First-principles data

Calculations on a neutral Pt vacancy defect in orthorhombic Ti3Pt2PdZn2Al in Amm2 (27-atom supercell) with r²SCAN yield a density of states within about 0.4 eV of the Fermi energy of 0.716 states/eV per atom.